## (101)-oriented α-cristobalite SiO₂ with 4.9 single surface silanol groups per square nanometer, etch step (*O)2SiF2 + NH3(g) → (*O)SiF2(NH2) + *OH (NH3 breaking the Si-O back bond; once the site has reacted with 1 HF), 1.63 nm² cell
rev-vdW-DF2//r2SCAN+rVV10 results
remark: not checked against measurements
binding energy of the reactant to the surface (negative if bound): -0.69 eV
reaction energy from separated reactants to product: 0.25 eV
energy of reaction from isolated reactants to product at the most favorable site sampled: 0.08 eV

## otherwise H-covered Si(001)-2×1 with rebonded SB steps, reaction Si3H8(g) → SiH(SiH3)2* + H* (dissociative adsorption) at the two atoms of the upper terrace's last dimer (bare Si and bare Si), 4.73 nm² cell
HSE06-D3(BJ)//r2SCAN+rVV10 results
remark: not checked against measurements
binding energy before reaction (negative if bound): -0.70 eV
reaction energy relative to the separated reactants: -2.72 eV

## clean Ge/Si(001)-(2×1) surface with three Ge layers on top, reaction Si2H6(g) → SiH3* + SiH3* (dissociative adsorption; the two halves go to the two atoms of one dimer) at whichever two nearby dimer atoms give the lowest path (bare Ge and bare Ge), 2.36 nm² cell
r2SCAN+rVV10 results
remark: not checked against measurements
binding energy before reaction (negative if bound): -0.55 eV
reaction energy relative to the separated reactants: -1.94 eV

## β-Si3N4(0001) with 6.0 NH2 and 6.0 NH per nm², reaction N-H* + AlEt3 → N-AlEt2* + C2H6 (first ligand exchange), 1.50 nm² cell
HSE06-D3(BJ)//r2SCAN+rVV10 results
remark: not checked against measurements
binding energy before reaction (negative if bound): -1.72 eV
ΔE_rxn from the separated reactants to the separated products: -1.47 eV
energy of the separated products relative to the separated reactants, at the best site found: -2.13 eV
reaction energy to the adsorbed product state, referenced to the separated reactants, before desorption: -1.78 eV
energy required to desorb the gaseous product: 0.32 eV

## otherwise H-covered 3C-SiC(001)-2×1, reaction C2H2(g) → C2H2* (addition to dangling bonds; one C atom bonds to each site) at the two atoms of one dimer (bare Si and bare Si), 1.52 nm² cell
RPBE//r2SCAN+rVV10 results
remark: not checked against measurements; its electronic state is in doubt; one of the step's bonds has already formed
binding energy before reaction (negative if bound): -0.52 eV

## unterminated amorphous InGaZnO₄, reaction AlMe3 → AlMe2* + Me* (dissociative adsorption), 1.16 nm² cell
HSE06-D3(BJ)//r2SCAN+rVV10 results
remark: not checked against measurements; one patch of a glass that a learned potential made
initial-state adsorption energy ΔE_ads (negative if energetically favourable): -2.44 eV
reaction energy relative to the separated reactants: -3.27 eV
reaction energy (from the separated reactants to the product, at the best site found): -4.03 eV

## hydrogen-passivated germanium (111) surface, reaction SnH4(g) + H* → SnH3* + H2(g) (exchange with a surface group; the two bonds swap partners) at a surface Ge atom, 1.25 nm² cell
RPBE//r2SCAN+rVV10 results
remark: not checked against measurements
binding energy before reaction (negative if bound): 0.11 eV
energy of the separated products relative to the separated reactants, at the best site found: -0.40 eV

## alpha-AlF₃ (011̄2), 6-fold coordinated site, ligand transfer F* + TiCl4 → Cl* + TiFCl3, which hands Cl to a top Al atom (originally bonded to 6 F), 1.92 nm² cell
rev-vdW-DF2//r2SCAN+rVV10 results
remark: not checked against measurements
initial-state adsorption energy E_ads (negative values indicate binding): -1.22 eV
ΔE_rxn (separated reactants → separated products): 0.14 eV
reaction energy to the adsorbed products, referenced to the separated reactants, excluding desorption: -0.72 eV
E_des(product): 0.86 eV